At the RPA+rSE@PBEsol//r2SCAN+rVV10 level, HF adsorbed at the a-Si3N4 surface with 4.3 nm⁻² F and 4.3 nm⁻² NH (undissociated, 0.86 molecules/nm²) (remark: not checked against measurements; one small patch, and a learned potential made the glass; the surface is metastable, as it has a lower form) shows an adsorption energy (negative if bound) of -0.56 eV.

According to r2SCAN+rVV10, MoF6 on clean TiN(100) (undissociated, 0.86 molecules/nm²) (remark: this method missed its lab check) has an adsorption energy (negative if bound) of -4.94 eV.

At the ωB97M-V//r2SCAN+rVV10 level, benzene adsorbed on α-cristobalite SiO2(101) with 4.9 single silanols per nm² (coverage 0.61 per nm², intact) (remark: the same calculation in r2SCAN+rVV10 missed its lab check) shows an adsorption energy (negative if bound) of -0.57 eV.

At the r2SCAN+rVV10 level, the SiHCl3/C54-TiSi2(001) adsorption system with a bare substrate (undissociated, 0.64 molecules/nm²) (remark: not checked against measurements; the thin slab distorts; the surface is metastable, as it has a lower form; at best metastable, as a reacted form is lower in r2SCAN+rVV10) shows an adsorption energy (negative if bound) of -0.80 eV.